First-principles data

kinetic Monte Carlo on BEEF-vdW (VASP) predicts that oxygen adsorbed on a single atomic layer of molybdenum on tungsten (110) after a dose of 3 langmuir of O$_{2}$ at 300 kelvin has an oxygen surface coverage of 0.53 ML.